Within r2SCAN, orthorhombic V4CoNi3Si4 [Pmm2, #25] (at 8 GPa) is found to have a density of electronic states g(E) within roughly 0.4 eV on either side of the Fermi level of 0.542 states/eV per atom.

Within HSE06, trigonal Gd2Pd6In [P-3m1, #164] is found to have a Θ_D (elastic) of 197.4 K.

Within MACE-MPA-0 (machine-learned potential), tetragonal Nb2CrMo [P4/mmm, #123] (remark: without LO-TO splitting) is found to have an ω_max(Γ) of 256 cm^-1.

cubic NbAg3 [Fm-3m, #225] was studied in RPA@r²SCAN, where its E_f equals 0.4 eV/atom.

orthorhombic PbCuPt2O6 [Cmmm, #65] (on the lattice of PbPdPt2O6) was studied in PBEsol, where its magnetization M equals 0.0 μ_B/atom.

Within rev-vdW-DF2, tetragonal Sr4CaZn [P4/mmm, #123] is found to have an E_f of -0.1 eV/atom.

orthorhombic Ti3Co5Al4 [Pmm2, #25] was studied in r2SCAN, where its density of electronic states g(E) within roughly 0.4 eV on either side of the Fermi level equals 0.565 states/eV per atom, its spin polarization ratio near the Fermi energy equals -1.90 % and its max. atomic spin moment m_s equals 1.162 μB.

rhombohedral CrO2 (chromium dioxide) [R3m, #160] (on the lattice of MoO2) was studied in r²SCAN+D3(BJ), where its density of electronic states g(E) within roughly 0.2 eV on either side of the Fermi level equals 0.322 states/eV per atom, its mean Fermi speed equals 2.312 10⁵ m/s, its C33 equals 19.45 GPa and its ν_VRH equals 0.106.

triclinic C4Cl4S3 [P-1, #2] (at 3 GPa) was studied in G0W0+BSE, where its E_b (lowest direct exciton) equals 1.300 eV and its index of refraction at 589 nm (excitons included) equals 2.104.

Within TM, monoclinic Cu2Ag [C2/m, #12] (remark: doubtful: it includes the strain energy of another functional's geometry) is found to have an E_f of 0.1 eV/atom.

When unstrained FePt3 (disordered, Fm-3m) is measured, the saturation moment per atom is 1 μB (disordered by plastic deformation, 24.9 at.% Fe). FePt3 [I4/mmm] (-0.75% biaxial strain in the (001) plane) was studied in HSE12s, where its magnetization M equals 1.2 μ_B/atom.

beta-SrGeP2O8 was studied in MACE-MPA-0 (machine-learned potential), where its bulk modulus K equals 77 GPa.

tetragonal Hf2ZrNbO8 [P-42m, #111] was studied in PBEsol, where its calculated bandgap energy equals 0.0 eV.

tetragonal Rb2NbBr2I4 [I4/mmm, #139] was studied in r²SCAN+rVV10 (remark: doubtful: a missing or small moment may come from starting with too little spin, or none), where its density of electronic states g(E) within roughly 0.2 eV on either side of the Fermi level equals 0.922 states/eV per atom.

tetragonal SrCaIn2Al2Te8 [P422, #89] was studied in PET-MAD-S 1.6 (machine-learned potential), where its C44 equals 14.72 GPa, its ν_VRH equals 0.266, its longitudinal sound velocity v_l (polycrystalline) equals 3.035 km/s, its isotropic aggregate V_S equals 1.715 km/s and its Θ_D (elastic) equals 174.2 K.

Within MACE-MPA-0 (machine-learned potential), monoclinic Zr3TiCo4Ge4 [Pm, #6] (+2.4% uniaxial strain along [100], other dimensions held) is found to have an energy relative to the unstrained structure of 6.602 meV per atom and an applied uniaxial stress (σ > 0 for tension) of 5.655 GPa.